Ge7C [Cm], Al substitutional on Ge (site 6 of 7), 3.57% Al by PBEsol → lattice parameter a 12.72 angstrom, cell length b 3.771 angstrom, c lattice constant 6.720 angstrom, average bond length at the dopant site (4 nearest neighbors) 2.490 angstrom, ΔV/V (per-atom volumes) 0.035 %